At the LAK level, β-Sn3N4 [P63/m] shows a calculated band gap of 0.6 eV. Experimentally, Sn3N4 (γ, spinel, Fd-3m) has a band gap of 1.55 eV.
At the rSCAN level, rutile-type CaBr2 [P42/mnm, #136] (-2% uniaxial strain along [110]) shows a calculated band gap of 5.0 eV.
According to HSE06@PBE, SnGe4SeTe4 [Cm] has a calculated band gap of 0.7 eV.
According to LDA, HfSiO4 [P4/mmm, #123] (remark: doubtful: the gap is so narrow that the bands may be crossed or inverted) has a calculated band gap of 0.0 eV. When HfSiO4 (amorphous) is measured, the band gap is 6.0 eV.
According to GW (G₀W₀@PBE), AgTaO3 (silver tantalum oxide) [Pm-3m, #221] (-2% biaxial strain in the (001) plane) has a calculated band gap of 2.7 eV.
At the PBE+U level, BaCuPbO4 [I4mm] (+2.25% biaxial strain in the (100) plane) shows a calculated band gap of 0.0 eV.
At the PBE level, FeCoNiPb [F-43m] shows a calculated band gap of 0.0 eV.
At the LDA level, AlP2N3 [P3m1] (on the lattice of AlB2N3) shows a calculated band gap of 0.0 eV.
According to r2SCAN, KGdIr2Se6 (potassium gadolinium iridium selenide) [P4/mmm, #123] has a calculated band gap of 0.0 eV.
At the HSE06 level, Cu3N [Pm-3m] shows a calculated band gap of 0.9 eV. Measurements on it find an optical gap of 1.92 eV (anti-ReO3, UV-vis absorption).
According to PBEsol, GaIn2As3 (gallium indium arsenide) [P3m1, #156] has a calculated band gap of 0.0 eV.
At the PW91 level, cubic TiPbO3 (started as Pmmm) shows a calculated band gap of 1.6 eV.
According to WC, Sc4InN5 (scandium indium nitride) [R-3m, #166] (+1% biaxial strain in the (0001) plane) has a calculated band gap of 0.4 eV.
According to WC, SnPb2S3 [Immm] (+3% biaxial strain in the (001) plane) has a calculated band gap of 0.0 eV.
At the GW (G₀W₀@PBE) level, wurtzite BeSe [P63mc] shows a calculated band gap of 4.4 eV. Experimentally, BeSe (F-43m) has a band gap of 4.0 eV.
At the PBEsol level, MnFeGa2 [P4/mmm] shows a calculated band gap of 0.0 eV.